PBE+D3(BJ) run on BiSbSeTe2 [R3m], freestanding sheet, 2L finished: energy of cleavage = 0.45 J/m2
LDA run on PbSn2O3 [P21/m], sheet, 2 layers finished: energy of cleavage = 0.48 J/m2
r²SCAN+D3(BJ) run on In3GaSe3S [Pm], freestanding sheet, 1L nanosheet finished: energy of cleavage = 0.26 J/m2
PET-OMat-S+D3(BJ) (machine-learned potential) run on MoSTe [R3m], freestanding sheet, 4L finished: energy of cleavage = 0.70 J/m2
rev-vdW-DF2 run on Sn3Ge5S3Se5 [Pm], freestanding sheet, 1L nanosheet finished: energy of cleavage = 0.47 J/m2
r²SCAN+D3(BJ) run on PdPtSTe [R3m], freestanding sheet, 2L finished: energy of cleavage = 0.78 J/m2
SevenNet-l3i5+D3(BJ) (machine-learned potential) run on 1T-hafnium diselenide, freestanding sheet, 2L finished: energy of cleavage = 0.44 J/m2
PET-OMat-S+D3(BJ) (machine-learned potential) run on InSb3Se3Te3 [Pm], sheet, 1 layer finished: energy of cleavage = 0.40 J/m2
r²SCAN+D3(BJ) run on 1T-SnSSe, freestanding sheet, 2L finished: energy of cleavage = 0.30 J/m2
PBE+D3(BJ) run on InSbTe3 [R3m], freestanding sheet, 2L finished: energy of cleavage = 0.47 J/m2
PET-MAD-S 1.6+D3(BJ) (machine-learned potential) run on BiSb3SeTe5 [Cm], freestanding sheet, 2L finished: energy of cleavage = 0.35 J/m2
rev-vdW-DF2 run on SnBi2Se2Te2 [R3m], sheet, 1 layer finished: energy of cleavage = 0.46 J/m2